Crystal & Case & Theory & Remark & Result \\
\hline
ZnCl2 on fluorinated cubic bixbyite In2O3(111) at 10.1 F nm⁻² & molecularly adsorbed at 0.56 per nm² & r2SCAN+rVV10 & one of several forms of this termination & net Bader charge on the adsorbate 0.08 e; vacuum level shift on adsorption -0.03 eV \\
the gas-phase ion-pair formation e⁻ + Cu(OiPr) → Cu⁻ + OiPr⁺ (rearranged) + e⁻ & - & CCSD(T)//ωB97X-D3(BJ) & not checked against measurements & thermochemical threshold energy at 0 K 7.32 eV \\
OH⁻ attack on a Si(OH)3-SnH3 cluster representing SiGeSn with Si–Sn bond rupture in aqueous medium & 3 added explicit waters, c(etchant) = 1 mol/L, along the associative path & LC-ωPBE-D3(BJ)/SMD//B3LYP-D4 & this method missed its lab check & Gibbs energy barrier at 25 °C (largest rise from the reactants or any minimum reached first) 52.8 kJ/mol; log10 of the Eyring rate per bond in s⁻¹ (25 °C, 1 mol/L of etchant) 3.5 \\
Ge(001) 2×1 surface without co-adsorbates & reaction H* + H* → H2(g) (recombinative desorption) at neighbouring atoms of two dimers in one row (Ge-H and Si-H), surface supercell of 2.56 nm² & transition-state theory on rev-vdW-DF2//r2SCAN+rVV10 & r2SCAN+rVV10 missed its lab check on barriers & log10 of the rate constant of crossing the barrier in s⁻¹ (300 °C) 0.6; log10 of the rate constant of crossing the barrier in s⁻¹ (400 °C) 2.5; log10 of the rate constant of crossing the barrier in s⁻¹ (500 °C) 3.9 \\
amorphous organosilica (SiCOH) with a quarter of its siloxane linkages replaced by Si-CH2-Si (represented by Si32C16O48H32) & reaction Si-C + HCl → Si-Cl + H-C of one molecule with one Si-C bond, scission of a representative 1.85 Å bond, with 2 O and 2 C around the attacked silicon and 2 H and 2 Si around the leaving carbon, whose other bonds lie 110°, 110° and 111° from it & transition-state theory on r2SCAN+rVV10 & not checked against measurements; the glass is a bond-switching model; may be several orders of magnitude too high; no tunnelling or back reaction & log10 of the rate constant in s⁻¹ (once the molecule is beside the bond, 25 °C) -23.3; log10 of the rate per bond in s⁻¹ (in equilibrium with the gas at 1 bar, 25 °C) -23.3 \\
m-HfO2 (011) slab in vacuum (P21/c, 8 cation layers) & εxx = εyy = -1.5%, clean slab & HSE06 on r2SCAN+rVV10 geometries & not checked against measurements & surface energy (mean of both faces, relative to the equally strained crystal) 1.64 J/m2; energy relative to the bulk monoclinic (P21/c) phase without strain 487.8 meV per cation; energy of the equally strained crystal that it was cut from relative to the bulk monoclinic (P21/c) phase without strain 24.1 meV per cation; magnitude of the difference between its faces' vacuum levels 0.00 eV \\
w-Al0.83Sc0.17N:Lu with Lu at 8.33% of cation sites & fully relaxed Al36Sc8Lu4N48 supercell, one special quasi-random structure & PBEsol & - & static permittivity perpendicular to c (at fixed strain) 9.55; static permittivity along c (at fixed strain) 12.64 \\
amorphous InGaZnO4 of low density (5.24 g/cm³) & O atom (bonded to 3 In; to 3 In and 1 Zn without the defect; 3.14 Å from the defect) at an O vacancy holding two H (charge +2; as one H on metal and a hydroxyl; the missing O was bonded to 2 Ga and 1 Zn; nearest metals Ga at 1.9 Å, Ga at 1.9 Å, Zn at 2.6 Å, In at 3.6 Å and Ga at 3.8 Å) & r2SCAN & not checked against measurements; a learned potential made the glass; without the cell's charged background, about 0.2 eV higher per unit of positive charge; with the core hole its sign may differ & initial-state O 1s binding-energy shift (relative to its element's mean in the defect-free film) -0.57 eV; initial-state O 1s binding-energy shift (relative to the same atom without the defect) -0.38 eV \\